DFT results

At the SevenNet-l3i5 (machine-learned potential) level, Ga7P6Sb (R3m) shows a lowest optical phonon at the zone centre (negative if imaginary) of 33.94 cm⁻¹.

According to r2SCAN, intermetallic Cd2CoSn (P6_3/mmc, hexagonal) has a lowest optical phonon at the zone centre (negative if imaginary) of 61.05 cm⁻¹.

At the HSE06 level, the zinc silver silicide Zn5AgSi (P4/mmm, tetragonal) shows a lowest optical phonon at the zone centre (negative if imaginary) of 75.94 cm⁻¹.

At the MACE-MPA-0 (machine-learned potential) level, HgMg4S2Te3 (R3m, rhombohedral) shows a lowest optical phonon at the zone centre (negative if imaginary) of 20.82 cm⁻¹.

According to SevenNet-0 (machine-learned potential), the platinum silver boride Pt2AgB (P-3m1, trigonal) has a lowest optical phonon at the zone centre (negative if imaginary) of 70.45 cm⁻¹.

At the PBEsol level, intermetallic TaNbV3 (Cm, monoclinic) shows a lowest optical phonon at the zone centre (negative if imaginary) of 135.3 cm⁻¹.

At the PBEsol level, BaPt2B2C (I4/mmm, tetragonal) shows a lowest optical phonon at the zone centre (negative if imaginary) of 101.0 cm⁻¹, a resistivity from phonons at 300 K (in the basal plane) of 15.39 μΩ cm, a resistivity from phonons at 300 K (along c) of 15.38 μΩ cm, an electron-phonon coupling constant λ of 0.203 and an electrons' mean free path at 300 K of 19.15 nm.

At the r2SCAN level, Na2SiP2 (Ibam, orthorhombic) shows a lowest optical phonon at the zone centre (negative if imaginary) of 75.68 cm⁻¹, a mean electronic relative permittivity of 5.995 and a long-wavelength refractive index (mean over directions) of 2.448.

At the r2SCAN+D3(BJ) level, the magnesium tin oxide MgSnO2 (I4mm, tetragonal) (+0.5% biaxial strain in the (100) plane) shows a lowest optical phonon at the zone centre (negative if imaginary) of 219.6 cm⁻¹.

According to PBEsol, MgGeN2 (R-3m, rhombohedral) has a lowest optical phonon at the zone centre (negative if imaginary) of 213.8 cm⁻¹, a mean electronic relative permittivity of 6.227, a mean lattice thermal conductivity at 300 K of 18.48 W/(m K), a lattice thermal conductivity across the c axis at 300 K of 20.26 W/(m K), a lattice thermal conductivity along the c axis at 300 K of 14.91 W/(m K) and a mean lattice thermal conductivity at 300 K with a single isotope of each element of 19.46 W/(m K).

At the PBEsol level, gamma-CsPbI3 (Pnma) (-1% biaxial strain in the (001) plane) shows a lowest optical phonon at the zone centre (negative if imaginary) of 16.90 cm⁻¹.

According to MACE-MPA-0 (machine-learned potential), the potassium actinium yttrium selenide K2AcYSe4 (P2/m, monoclinic) has a lowest optical phonon at the zone centre (negative if imaginary) of 55.62 cm⁻¹.

At the r2SCAN level, Pb4PtS4Se (R-3m) shows a lowest optical phonon at the zone centre (negative if imaginary) of 23.28 cm⁻¹.

According to PET-OMat-S (machine-learned potential), Cd2HgS2Te (P3m1) has a lowest optical phonon at the zone centre (negative if imaginary) of 21.01 cm⁻¹.

At the PBEsol level, NaO2Cl (C2/c, monoclinic) (+0.5% uniaxial strain along [001]) shows a lowest optical phonon at the zone centre (negative if imaginary) of 65.55 cm⁻¹, a mean electronic relative permittivity of 2.680 and a long-wavelength refractive index (mean over directions) of 1.637.

According to EAM (force field), intermetallic PtAu3 (C2/m, monoclinic) (+2.4% biaxial strain in the (001) plane, other dimensions held) has a lowest optical phonon at the zone centre (negative if imaginary) of 36.53 cm⁻¹.

According to PBEsol+D3(BJ), ordered GaTe0.25S0.75 (P3m1, trigonal) (-2.25% biaxial strain in the (0001) plane) has a lowest optical phonon at the zone centre (negative if imaginary) of 26.97 cm⁻¹.

According to r2SCAN, Rb2InSbTe4 (P2/m, monoclinic) (on the lattice of Rb2YSbTe4) has a lowest optical phonon at the zone centre (negative if imaginary) of 37.90 cm⁻¹.

According to r2SCAN, hexagonal MnCoGe (+1.5% uniaxial strain along [11-20]) has a lowest optical phonon at the zone centre (negative if imaginary) of -72.58 cm⁻¹.

At the PET-MAD-S 1.6 (machine-learned potential) level, In2PbBr6 (R3) shows a lowest optical phonon at the zone centre (negative if imaginary) of 33.98 cm⁻¹.

At the HSE06 level, intermetallic Ag2Al (P2_1/m, monoclinic) shows a lowest optical phonon at the zone centre (negative if imaginary) of 57.85 cm⁻¹.

According to r2SCAN+D3(BJ), NBrCl (P-1, triclinic) (+1.6% biaxial strain in the (100) plane) has a lowest optical phonon at the zone centre (negative if imaginary) of 28.64 cm⁻¹.

At the PBEsol level, Zn5S2SeTe2 (R3m, rhombohedral) shows a lowest optical phonon at the zone centre (negative if imaginary) of 32.91 cm⁻¹.

According to HSEsol, In2Ga2AsSb3 (P-4m2, tetragonal) (on the lattice of In2Al2AsSb3) has a lowest optical phonon at the zone centre (negative if imaginary) of 46.19 cm⁻¹.

According to SevenNet-0 (machine-learned potential), ordered Ba0.5Ca0.5Y2 (P4/mmm, tetragonal) has a lowest optical phonon at the zone centre (negative if imaginary) of 21.94 cm⁻¹.

According to rVV10, beta-GaS (P63/mmc) (+2% uniaxial strain along [11-20]) has a lowest optical phonon at the zone centre (negative if imaginary) of 23.91 cm⁻¹.

According to PBEsol, Cs2SeCl4Br2 (I4/mmm, tetragonal) has a lowest optical phonon at the zone centre (negative if imaginary) of 38.85 cm⁻¹, a mean electronic relative permittivity of 3.818, a long-wavelength refractive index (mean over directions) of 1.954 and a birefringence (extraordinary less ordinary index) of 0.111.

According to r2SCAN, Ta2CrMn2Fe (C2/m) (remark: doubtful) has a lowest optical phonon at the zone centre (negative if imaginary) of 140.1 cm⁻¹.

According to PET-MAD-S 1.6 (machine-learned potential), LiSbF6 (Fm-3m, cubic) has a lowest optical phonon at the zone centre (negative if imaginary) of -66.06 cm⁻¹.

At the r2SCAN level, Y3PS2 (Immm) shows a lowest optical phonon at the zone centre (negative if imaginary) of 117.9 cm⁻¹.

At the N12 level, IrCd2 (Fm-3m) shows a lowest optical phonon at the zone centre (negative if imaginary) of 140.5 cm⁻¹.

According to HSE06+D3(BJ), the scandium nitride Sc2N (R-3m, rhombohedral) has a lowest optical phonon at the zone centre (negative if imaginary) of 63.66 cm⁻¹.